Simulation summary

r²SCAN molecular dynamics gives the recoil ejection of CuCl from the surface of pristine Cu(110) after an uptake of 8.4 Cl atoms nm⁻² (kick along the outward normal to the group CuCl as a whole with ligands that it shared with its neighbours, which has 7 Cu-Cu, 1 Cu-Cl and 2 Cl-Cu bonds to the surface and whose Cu lies 1.82 Å below the highest atom, 0.72 nm² cell at 0 K, one trajectory after a recoil of 5.587 eV) a CuCl kinetic energy perpendicular to the surface at 16.34 fs of 4.89 eV, a CuCl kinetic energy perpendicular to the surface at 33.98 fs of 3.97 eV, a CuCl kinetic energy perpendicular to the surface at 51.83 fs of 3.50 eV, a CuCl kinetic energy perpendicular to the surface at 71.16 fs of 3.11 eV, a CuCl kinetic energy perpendicular to the surface at 91.88 fs of 2.71 eV and a CuCl kinetic energy perpendicular to the surface at 114.77 fs of 2.27 eV.
LC-ωPBE-D3(BJ)/SMD//B3LYP-D4 predicts that the cleavage by HF with H3PO4 of the Si–O bond of Si(NH2)3–OSiH3, a silicon oxynitride cluster, in aqueous medium (3 further explicit waters, etchant at 1 mol/L, its parts already together, associative path) (remark: this method missed its lab check; the change with temperature is unreliable; probably overstates the barrier, as another protonated group would leave first; a deeper minimum may come first, from which it would be higher) has a log10 of the reaction rate per bond in 1/s from the Eyring equation at 80 °C with the preassociated etchant complex at 1 M of -2.3 and a log10 of the reaction rate per bond in 1/s from the Eyring equation at 160 °C with the preassociated etchant complex at 1 M of 0.5.
r2SCAN meta-GGA gives N on P's site next to a vacancy of P in zinc-blende InP in F-43m (charge -1, C1 symmetry, atom: the defect's N, with 4 In as neighbours) a largest eigenvalue of the on-site force-constant matrix (all other atoms held fixed) of 10.2 eV/Å², a self-force constant along the middle principal axis with the rest of the lattice frozen of 9.59 eV/Å² and a self-force constant along the softest principal axis with the rest of the lattice frozen of 7.60 eV/Å².
r²SCAN+rVV10//rev-vdW-DF2 predicts that the reaction Al(CH3)3* + WO2Cl2* → Al(CH3)3Cl* + WO2Cl* on W(110) (remark: this method puts whole depositions too far uphill; a pose with a barely broken bond is lower; a bond is so stretched that an adsorbate may be little more than its pieces) has a reaction energy with each species adsorbed separately of -0.77 eV.
HSE06 at r²SCAN's lattice predicts that Si on Zr's site next to interstitial F in monoclinic ZrO2 in P21/c (charge -1, C1 symmetry, local vibrational mode: the 3rd highest of 4) (remark: its lab check passed, but had no case like this) has a harmonic frequency of 971 cm-1.
rev-vdW-DF2//r²SCAN+rVV10 gives the reaction O-H* + SiH2Cl2 → O-SiH2Cl* + HCl (first ligand exchange) on hydroxylated α-Al2O3(0001), with 15.3 bridging OH per nm² (1.37 nm² cell) (remark: r2SCAN+rVV10 missed its lab check on barriers; the path ends above the lowest product, and the step's own rise may be far lower) an overall energy barrier including desorption (largest rise from any state to a later one) of 0.62 eV.
DD-r²SCAN predicts that substitutional Au paired with a Si interstitial in diamond cubic Si (net spin 0 μB at charge +1 and 1 μB at charge 0) (remark: it has rearranged away from the named sites; one charge is never the lowest (negative U); one vibration describes it poorly; such values missed their lab check) has an electron–phonon coupling strength (Huang–Rhys factor) in charge state +1, from the geometry of charge state 0 of 31, an energy of the effective phonon mode at charge +1, 1D configuration coordinate for the +1/0 transition of 6 meV and an energy of the effective phonon mode at charge 0, 1D configuration coordinate for the +1/0 transition of 8 meV.
PBEsol on r²SCAN geometries gives Ag diffusion by exchange with a vacancy in Ta2AlC in P6_3/mmc (on Al's site, paired with a vacancy of Al) (remark: not checked against measurements) a solute–vacancy binding energy (positive = attractive) of -0.10 eV.
ωB97M-V//ωB97X-D3(BJ) predicts that the product complex of the gas-phase ligand exchange TiBr4 + Ga(CH3)3 → Ti(CH3)Br3 + Ga(CH3)2Br (singlet) (remark: not checked against measurements) has a H − H(separated reactants) at 298 K of -56.5 kJ mol⁻¹.
r²SCAN+rVV10 gives polar orthorhombic (Pca21) Hf0.25Zr0.75O2 with Ge on 3.12% of the cation sites (stress-free, one quasi-random Zr24Hf7GeO64 cell, uniform polarization reversal through the tetragonal structure) (remark: this method missed its lab check; real films switch at far lower fields) a forward intrinsic coercive field (maximum-slope estimate from the switching path) of 9.8 MV/cm and an E_c,int from the path's maximum slope, backward direction of 9.0 MV/cm.
r²SCAN+rVV10 predicts that initially bare bixbyite Y2O3(111), after replacing 9.3 O per nm² by S (1.94 nm² cell) (remark: a rebuilt layer, which a real surface needn't reach; from a provisional projection) has a bond-averaged ICOHP before surface treatment for the retained back bonds to oxygen of a raised surface yttrium atom binding 3 added S of -4.30 eV and a mean post-modification ICOHP of the unbroken back bonds to oxygen for a lifted surface yttrium atom bonded to 3 of the added sulfur atoms of -5.20 eV.
PBEsol ΔSCF on r²SCAN+rVV10 geometries predicts that a surface Hf atom (bonded to 5 O and F, and to C of the adsorbate; 3.3 Å below the adsorbate-free surface's top heavy atom) beside intact adsorbed AlMe3 on amorphous HfO2 with a surface fluorine density of 6.7 nm⁻² (coverage 0.84 per nm²) (remark: its lab check passed, but had no case like this; one small patch, and a learned potential made the glass; the surface is metastable, as it has a lower form; less sure for a transition metal in a compound) has a ΔE_B(Hf 4f7/2) relative to the substrate line of 0.70 eV.